Calculated properties

Within AM05, a neutral Al vacancy (site 2 of 2) in Zn3Al2Te6 (R3) (33-atom cell, from the pure elements) (remark: doubtful: it includes the strain energy of another functional's geometry) is found to have a defect formation energy of 3.04 eV. TaNbO5 (Cm) was studied in DD-r2SCANH, where its calculated E_gap equals 5.48 eV. Within HSE, In₅Al₂Sb₇ (Imm2) is found to have a calculated largest gap near E_F of 0.721 eV and a calculated HOMO-LUMO gap of 0.721 eV. Mn₂FeCo (R3m) was studied in MACE-MPA-0 (machine-learned potential), where its second-order elastic constant C44 equals 67.17 GPa, its Poisson's ratio (Voigt–Reuss–Hill average) equals 0.285, its v_L (polycrystal) equals 5.461 km s⁻¹, its polycrystalline transverse sound velocity equals 2.996 km s⁻¹ and its Θ_D (elastic) equals 449.2 K. Within r²SCAN, IrIn₂ (Fm-3m) is found to have a formation energy per atom of -0.28 eV per atom. ScGe₃ (P6₃/mmc) was studied in PET-MAD-S 1.6 (machine-learned potential), where its formation energy per atom equals -0.20 eV per atom. Ba₄Sr₄Ca₅(100) surface (I4/m) (t_film = 14.8 Å) was studied in vdW-DF2, where its calculated E_gap equals 0.00 eV. FrRb₂Br₃ (P-3m1) was studied in SG4, where its orientationally averaged effective hole mass (harmonic average) equals 1.723 m0.